compound & system & method & remark & result \\
\hline
clean W(110) surface & reaction HfCp(NMe2)3 → C11H22HfN3* + H* (by C-H scission; HfCp(NMe2)3 = (cyclopentadienyl)tris(dimethylamido)hafnium) at a full inhibitor layer of acetic acid (bound by AcOH → C2H3O2* + ½ H2; 7.4 per nm²), lateral cell area 1.48 nm², under 10 Pa of gas & transition-state theory on optB88-vdW//r2SCAN+rVV10 & not checked against measurements; from a constrained structure, not a true saddle; the inhibitors move aside, over an unknown barrier; with estimated vibrations & activation energy for reaction out of the adsorbed state from the Arrhenius equation at 250 °C 4.25 eV; common logarithm of the forward reaction rate coefficient (per second, from the adsorbed state) at 250 °C -32.8; log10 of the probability of reaction per gas-surface collision at 250 °C -45.4 \\
amorphous HfO2 film surface with an areal OH density of 6.7/nm² & reaction O-H* + Hf(MeCp)2Me(OMe) → O-Hf(MeCp)2(OMe)* + CH4 (Hf(MeCp)2Me(OMe) = methoxo(methyl)bis(methylcyclopentadienyl)hafnium), lateral cell area 1.19 nm², under 10 Pa of gas & transition-state theory on ωB97M-V//r2SCAN+rVV10 & r2SCAN+rVV10 missed its lab check on sticking probabilities; a lower path may exist; one patch of a glass that a learned potential made; with estimated vibrations & activation energy for reaction out of the adsorbed state from the Arrhenius equation at 250 °C 1.08 eV; common logarithm of the forward reaction rate coefficient (per second, from the adsorbed state) at 250 °C 0.2; base-10 logarithm of the reverse rate coefficient in s⁻¹ at 250 °C -9.2; log10 of the probability of reaction per gas-surface collision at 250 °C -4.0 \\
Ru(0001)-(2×2)-O (0.25 ML, hcp sites) & reaction RuCp2 → C10H9Ru* + H* (by C-H scission, on the surface's metal atoms; RuCp2 = bis(cyclopentadienyl)ruthenium), lateral cell area 1.01 nm², under 10 Pa of gas & transition-state theory on r2SCAN+rVV10 & this method missed its lab check on sticking probabilities & activation energy for reaction out of the adsorbed state from the Arrhenius equation at 250 °C 0.22 eV; log10 of the prefactor of the reaction from the adsorbed state in s⁻¹ at 250 °C 13.0; common logarithm of the forward reaction rate coefficient (per second, from the adsorbed state) at 250 °C 10.9; base-10 logarithm of the reverse rate coefficient in s⁻¹ at 250 °C 10.2; log10 of the probability of reaction per gas-surface collision at 250 °C 0.0 \\
a-Si3N4 slab terminated by NH2 (4.3 nm⁻²) and NH (4.3 nm⁻²) & reaction N-H* + Ti(NMe2)4 → N-Ti(NMe2)3* + HNMe2 (Ti(NMe2)4 = tetrakis(dimethylamido)titanium) at a full inhibitor layer of acetylacetone (enol) (bound by Hacac + NH2* → C5H7O2* + NH3; 3.4 per nm²), less one molecule per cell,, lateral cell area 1.16 nm², under 10 Pa of gas & transition-state theory on rev-vdW-DF2//r2SCAN+rVV10 & not checked against measurements; a higher saddle may lie on the way; from a constrained structure, not a true saddle; its edge-sharing tetrahedra may be unusually reactive; one patch of a glass that a learned potential made; the slab has a lower form; with estimated vibrations & activation energy for reaction out of the adsorbed state from the Arrhenius equation at 250 °C 2.77 eV; common logarithm of the forward reaction rate coefficient (per second, from the adsorbed state) at 250 °C -13.6; base-10 logarithm of the reverse rate coefficient in s⁻¹ at 250 °C 10.5; log10 of the probability of reaction per gas-surface collision at 250 °C -30.1 \\
bare TiN(100) surface & reaction MoCl5 → MoCl5* (between the inhibitors) at a full inhibitor layer of aniline (bound by aniline → C6H6N* + ½ H2; 4.5 per nm²), lateral cell area 1.78 nm², under 10 Pa of gas & transition-state theory on r2SCAN+rVV10 & not checked against measurements; from a constrained structure, not a true saddle; its electronic state is in doubt; the adsorbed precursor is ionized, so this holds only at about one per cell; the top may be a constrained point on the way into the layer; with estimated vibrations & activation energy for reaction out of the adsorbed state from the Arrhenius equation at 400 °C 1.25 eV; log10 of the prefactor of the reaction from the adsorbed state in s⁻¹ at 400 °C 12.2; common logarithm of the forward reaction rate coefficient (per second, from the adsorbed state) at 400 °C 2.8; log10(r_fwd / s⁻¹) per site at 400 °C, reverse reaction neglected -1.9 \\
amorphous SiO2 film surface with an areal OH density of 4.1/nm² & reaction [C8H11O2Si]* + Ru(tmm)(CO)3 → [C8H11O2Si]Ru(tmm)(CO)2* + CO (Ru(tmm)(CO)3 = tricarbonyl(trimethylenemethane)ruthenium) at a full inhibitor layer of trimethoxy(phenyl)silane (bound by SiPh(OMe)3 + H* → SiC8H11O2* + CH4O; 2.1 per nm²), lateral cell area 1.45 nm², under 10 Pa of gas & transition-state theory on optB88-vdW//r2SCAN+rVV10 & not checked against measurements; an unconfirmed saddle; one patch of a glass that a learned potential made; the slab has a lower form; with estimated vibrations & activation energy for reaction out of the adsorbed state from the Arrhenius equation at 250 °C 1.67 eV; common logarithm of the forward reaction rate coefficient (per second, from the adsorbed state) at 250 °C -4.2; base-10 logarithm of the reverse rate coefficient in s⁻¹ at 250 °C 10.5; log10 of the probability of reaction per gas-surface collision at 250 °C -14.7 \\
amorphous Al2O3 film surface with an areal OH density of 7.2/nm² & reaction [C5H7O2]* + Mo(MeCp)(CO)2(NO) → [C5H7O2]Mo(MeCp)(CO)(NO)* + CO (Mo(MeCp)(CO)2(NO) = dicarbonyl(methylcyclopentadienyl)(nitrosyl)molybdenum) at a full inhibitor layer of acetylacetone (enol) (bound by Hacac + OH* → C5H7O2* + H2O; 3.6 per nm²), lateral cell area 1.11 nm², under 10 Pa of gas & transition-state theory on HSE06-D3(BJ)//r2SCAN+rVV10 & not checked against measurements; an unconfirmed saddle; one patch of a glass that a learned potential made; the slab has a lower form; with estimated vibrations & activation energy for reaction out of the adsorbed state from the Arrhenius equation at 250 °C 1.86 eV; common logarithm of the forward reaction rate coefficient (per second, from the adsorbed state) at 250 °C -6.5; base-10 logarithm of the reverse rate coefficient in s⁻¹ at 250 °C 6.8; log10 of the probability of reaction per gas-surface collision at 250 °C -19.2 \\
bare Cu(111) & reaction [CH3O3S]* + Ru(EtCp)2 → EtCp* + [CH3O3S]Ru(EtCp) (Ru(EtCp)2 = bis(ethylcyclopentadienyl)ruthenium) at a full inhibitor layer of methanesulfonic acid (bound by MeSO3H → CH3SO3* + ½ H2; 5.4 per nm²), 1.48 nm² cell, gas at 10 Pa & transition-state theory on optB88-vdW//r2SCAN+rVV10 & not checked against measurements; a higher saddle may lie on the way; a surface atom is drawn up, over an unknown barrier; an inhibitor lifts off the surface, over an unknown barrier; from a constrained structure, not a true saddle; the reference layer relaxed to a lower form; the true top may be higher; with estimated vibrations & activation energy for reaction out of the adsorbed state from the Arrhenius equation at 250 °C 3.43 eV; common logarithm of the forward reaction rate coefficient (per second, from the adsorbed state) at 250 °C -19.2; log10 of the probability of reaction per gas-surface collision at 250 °C -30.4 \\